Calculated properties

crystal; symmetry; system; method; remark; density of states within about 0.2 eV of the Fermi energy [states/eV per atom]
PdGe3P4; I-42m; -; SCAN; -; 0.036
Ru2NiAl3; P4/mmm; +1.6% uniaxial strain along [001]; LAK; -; 0.494
L12 Pt3Ti; Pm-3m; -0.5% uniaxial deformation along [001]; hybrid DFT (HSE06); doubtful; 0.216
IrNb; P2/m; -; DFT (r2SCAN); -; 0.945